{"compound": "TaNbMoRh", "space_group": "F-43m", "system": "substitutional iridium on the rhodium site (Ir_Rh), 1 out of 8", "method": "MS-B86bl", "electronic density of states near the Fermi level (within about 0.4 eV) [states/eV per atom]": 0.864}
{"compound": "Ge10Si5C", "space_group": "P1", "system": "neutral vacancy on the germanium sublattice (V_Ge) (site 4 of 10), 32 atoms per supercell", "method": "r²SCAN", "electronic density of states near the Fermi level (within about 0.4 eV) [states/eV per atom]": 0.124}
{"compound": "YMoO4", "space_group": "I4_1/amd", "method": "r²SCAN+rVV10", "electronic density of states near the Fermi level (within about 0.4 eV) [states/eV per atom]": 0.329, "spin polarization near E_F [%]": 94.62, "maximum spin magnetic moment on a single atom [Bohr magnetons]": 0.505}
{"compound": "Ag8CuIn3", "space_group": "P3m1", "method": "GGA-PBEsol", "electronic density of states near the Fermi level (within about 0.4 eV) [states/eV per atom]": 0.284}
{"compound": "WMoIrRh", "space_group": "Pmmm", "system": "neutral vacancy on the iridium sublattice (V_Ir), 32 atoms per supercell", "method": "r²SCAN+SOC", "electronic density of states near the Fermi level (within about 0.4 eV) [states/eV per atom]": 0.620}
{"compound": "Co7Pt", "space_group": "Immm", "method": "r²SCAN", "electronic density of states near the Fermi level (within about 0.4 eV) [states/eV per atom]": 0.849, "spin polarization near E_F [%]": -70.61, "maximum spin magnetic moment on a single atom [Bohr magnetons]": 2.014}
{"compound": "NbRu2Zn", "space_group": "Immm", "method": "r²SCAN", "electronic density of states near the Fermi level (within about 0.4 eV) [states/eV per atom]": 0.775, "G_Hill [GPa]": 88.31, "polycrystalline Young's modulus (Hill) [GPa]": 235.5, "Hill-averaged Poisson ratio": 0.333, "v_L (polycrystal) [km/s]": 5.850, "S-wave velocity of the polycrystalline material [km/s]": 2.926}
{"compound": "Ti6Pt7Al16", "space_group": "Fm-3m", "system": "substitutional cobalt on the platinum site (Co_Pt) (site 1 of 2), 1 out of 7", "method": "TM", "electronic density of states near the Fermi level (within about 0.4 eV) [states/eV per atom]": 0.365}
{"compound": "Mn2FePtNi8", "space_group": "Cm", "method": "HSE", "electronic density of states near the Fermi level (within about 0.4 eV) [states/eV per atom]": 0.212, "spin polarization near E_F [%]": 1.13, "maximum spin magnetic moment on a single atom [Bohr magnetons]": 3.963}
{"compound": "TiV5CrMo", "space_group": "Immm", "method": "GGA-PBEsol", "electronic density of states near the Fermi level (within about 0.4 eV) [states/eV per atom]": 1.437, "enthalpy of mixing ΔH_mix from the I4/mmm end members TiV5Mo2 and TiV5Cr2 [meV atom⁻¹]": 7.211}
{"compound": "Nb2W5C7", "space_group": "P-6m2", "system": "substitutional boron on the carbon site (B_C) (site 2 of 4), doped with 4.76% boron", "method": "HSE", "electronic density of states near the Fermi level (within about 0.4 eV) [states/eV per atom]": 0.310}
{"compound": "MgPd5Te", "space_group": "P4/mmm", "system": "neutral palladium on the tellurium site (Pd_Te), 28 atoms per supercell", "method": "mBEEF", "electronic density of states near the Fermi level (within about 0.4 eV) [states/eV per atom]": 0.627}
{"compound": "Mo3Ni", "space_group": "Pm-3n", "system": "neutral vacancy on the nickel sublattice (V_Ni), 32 atoms per supercell", "method": "r²SCAN+SOC", "electronic density of states near the Fermi level (within about 0.4 eV) [states/eV per atom]": 1.033}
{"compound": "Cu3SbS4", "space_group": "Pmn2_1", "system": "substitutional bismuth on the antimony site (Bi_Sb), 1 out of 4", "method": "GGA-PBEsol", "electronic density of states near the Fermi level (within about 0.4 eV) [states/eV per atom]": 0.411}
{"compound": "Hf4Zn5GaAl6", "space_group": "Fmmm", "system": "middle dopant pair", "method": "GGA-PBEsol", "remark": "doubtful: the average over energy may be far from the value at the Fermi level itself, and can even change the other way", "electronic density of states near the Fermi level (within about 0.4 eV) [states/eV per atom]": 0.274}
{"compound": "YMo6Se8", "space_group": "R-3", "system": "neutral vacancy on the molybdenum sublattice (V_Mo), 30 atoms per supercell", "method": "r²SCAN", "remark": "doubtful: the average over energy may be far from the value at the Fermi level itself, and can even change the other way", "electronic density of states near the Fermi level (within about 0.4 eV) [states/eV per atom]": 0.292}